When Ni7LuO8 (I4/mmm, #139) is calculated with r2SCAN+U, the shear elastic modulus is 92 GPa and the Young's modulus (Y) is 239 GPa.